DFT-r2SCAN gives ordered ZnSn0.5Si0.5As2 in I-4 (remark: without LO-TO splitting) a top zone-centre optical mode of 376 cm⁻¹.
HISS gives ZnSnSe in P3m1 (at the lattice parameters of HgSnSe) (remark: without LO-TO splitting) a top zone-centre optical mode of 130 cm⁻¹.
DFT-r2SCAN gives Cs2AgAuTe2 in P-6m2 (+0.5% uniaxial strain along [0001]) (remark: without LO-TO splitting) a top zone-centre optical mode of 135 cm⁻¹.
DFT-PBEsol gives CaMgS2 in Cmcm (remark: without LO-TO splitting) a top zone-centre optical mode of 375 cm⁻¹.
DFT-PBEsol predicts that Nb3C2 in R-3c (remark: without LO-TO splitting) has a top zone-centre optical mode of 671 cm⁻¹.
DFT-r2SCAN predicts that Zr2Ir3Al2 in R-3m (at the lattice parameters of Zr2Ir3In2) (remark: without LO-TO splitting) has a top zone-centre optical mode of 254 cm⁻¹.
DFT-PBEsol predicts that SrTiIrGa in F-43m (remark: without LO-TO splitting) has a top zone-centre optical mode of 215 cm⁻¹.
vdW-DF3-opt1 gives SrAg2Se2 in P-3m1 (remark: without LO-TO splitting) a top zone-centre optical mode of 168 cm⁻¹.